Simulation summary

PW91 predicts that tetragonal bismuth oxyselenide (I4/mmm) (under uniaxial strain of +4.5% in the [001] direction) has a calculated smallest direct gap of 1.557 eV. DFT-r2SCAN gives InGaSe2 (R3m) a calculated smallest direct gap of 0.750 eV. HSE06@PBE gives rhombohedral Na₂TaNbO₆ (R3) (under biaxial strain of -1.5% in the (0001) plane) a calculated smallest direct gap of 4.714 eV. HSE06+D3(BJ) predicts that InCu7O4 (C2/m) (-1% biaxial strain in the (001) plane) has a calculated smallest direct gap of 1.314 eV. DFT-PBE gives a 2D sheet of SnZnS₂ a calculated smallest direct gap of 1.884 eV. HSE06@PBE predicts that trigonal Sn₃S₄Se₂ (P-3m1) has a calculated smallest direct gap of 1.595 eV. rSCAN gives rhombohedral Pb₆SnTe₇ (R-3) a calculated smallest direct gap of 0.783 eV. B3LYP predicts that cubic aluminum monophosphide (under uniaxial strain of +1.6% in the [110] direction) has a calculated smallest direct gap of 4.539 eV. When unstrained AlP (F-43m) is measured, the smallest direct gap is 3.56 eV (300 K).